First-principles data

* Al4CO4 in Cmc21, +2.25% uniaxial strain along [001]: DFT-r2SCAN lowest ω_opt(Γ) (< 0 if imaginary) 159.4 1/cm
* HfNbO6Y in P-31c, no. 163: DFT-r2SCAN lowest ω_opt(Γ) (< 0 if imaginary) 54.60 1/cm, mean electronic dielectric constant ε∞ 4.383, n∞ (orientational average) 2.094, birefringence Δn (ne − no) -0.233
* KO3Ti in C2/m, no. 12: MACE-MPA-0 (machine-learned potential) lowest ω_opt(Γ) (< 0 if imaginary) -159.3 1/cm
* CdO3Sr2 in Imm2, no. 44, (001) in-plane biaxial strain of +0.8%: DFT-r2SCAN lowest ω_opt(Γ) (< 0 if imaginary) 26.36 1/cm
* Al4In2P3Sb3 in P3m1, no. 156, (11-20) in-plane biaxial strain of -1%: DFT-PBEsol lowest ω_opt(Γ) (< 0 if imaginary) 24.86 1/cm
* Ba2F6Pb in Immm, no. 71: optB88-vdW lowest ω_opt(Γ) (< 0 if imaginary) 58.75 1/cm
* BiBr3Cl3HgNa in P1, no. 1: DFT-PBEsol lowest ω_opt(Γ) (< 0 if imaginary) 28.94 1/cm, mean electronic dielectric constant ε∞ 3.700, n∞ (orientational average) 1.923
* Ba2LaO3F in P4/nmm: SevenNet-l3i5 (machine-learned potential) lowest ω_opt(Γ) (< 0 if imaginary) -96.49 1/cm